First-principles data

| formula | symmetry | system | functional | remark | ionization potential [eV] |
|---|---|---|---|---|---|
| BaHCl | - | (100) film, about 9 Å thick, with Pb for the outermost Ba | PBE+D3(BJ) | - | 5.01 |
| YScInN₃ | P3m1 | (112̄0) surface, 10.0 Å thick film | GGA-PBE | - | 3.40 |
| HgZnBiBr | P3m1 | (112̄0) surface, 4.7 Å thick film | PBE+D3(BJ) | - | 5.06 |
| CsKS | F-43m | (110) surface, 10.9 Å film | GGA-PBEsol | - | 3.19 |
| AuHO₂ | Pmn2₁ | 2D form, 5-layer stack | DFT-LDA | doubtful | 6.69 |
| LaScAl₂O₆ | Imm2 | (100) surface, 7.9 Å thick film | GGA-PBEsol | doubtful: the cell's symmetry or starting geometry may have kept it from a lower structure | 6.31 |
| Cd₂STe | P3m1 | (112̄0) surface, 4.3 Å thick film | GGA-PBE | - | 5.77 |
| Li3Zn2SbO6 | C2/m | (010) surface, 9.2 Å film | PBE0@PBE | - | 7.53 |
| GeSiCSn | P3m1 | (11-20) surface, 7.4 Å film | RPBE | - | 4.46 |
| Al₂SeS | - | neutral S vacancy in a sheet, supercell size: 36 atoms | GGA-PBEsol | - | 5.61 |
| TiSiO₄ | Cmmm | (010) surface, 6.4 Å thick film | GGA-PBE | - | 7.72 |
| wurtzite InN | P6₃mc | (112̄0) surface, 5.3 Å thick film | GGA-PBEsol | - | 5.28 |